Simulation summary

kesterite SnZnCuAgSe₄, neutral Zn-site vacancy (VZn); r²SCAN; ΔM_tot per vacancy: 0.00 μ_B
trigonal Cu₂Lu₃CsTe₆ (No. 164), neutral Cu-site vacancy (VCu); r2SCAN+rVV10; ΔM_tot per vacancy: 0.00 μ_B